formula & case & method & remark & deviation of the cation interplanar spacing d_1,2 from its bulk value (planes indexed from the higher-vacuum-level surface) [%] \\
\hline
free-standing (101) slab of tetragonal (P42/nmc) Hf$_{0.5}$Zr$_{0.5}$O$_2$ with 2 cation layers & indexed on a 3.6 × 3.6 × 5.2 Å cell, Hf and Zr in alternate planes, with 4 × (O replaced by 2 F) on each face per 45 Å² cell & r2SCAN+rVV10 & not checked against measurements; the film left that phase as it relaxed, and what it became depends on the search & 26.1 \\